Calculated properties

| compound | space group | theory | bulk modulus B0 [GPa] | measured |
|---|---|---|---|---|
| Tl₄Au₆S₅ | #157 | PET-OMat-S (machine-learned potential) | 9 | - |
| TiMo | #221 | r2SCAN | 181 | - |
| 2H-SiGe | - | PET-OMAD-S (machine-learned potential) | 77 | - |
| Mg₂Zn₅O₇ | #8 | SevenNet-0 (machine-learned potential) | 125 | - |
| AlW7 | P2/m | EAM (force field) | 247 | - |
| Li₂CuTeS₃I | #8 | PET-MAD-S 1.6 (machine-learned potential) | 29 | - |
| low quartz (silica) | - | LDA | 49 | bulk modulus = 37 GPa (quartz, 298 K) |
| Al₂InGaSe₆ | #164 | PET-MAD-S 1.6 (machine-learned potential) | 36 | - |
| Ca₃Zr₃In₂N₂ | #115 | PET-MAD-S 1.6 (machine-learned potential) | 86 | - |
| cubic lead zirconate | - | MACE-MPA-0 (machine-learned potential) | 160 | PbZrO3 (orthorhombic perovskite, Pbam): bulk modulus = 154 GPa |
| CoP₄ (cobalt tetraphosphide) | #71 | PBE | 22 | - |
| cubic perovskite strontium titanate | - | BLYP | 166 | bulk modulus = 174 GPa (perovskite, isotropic aggregate) |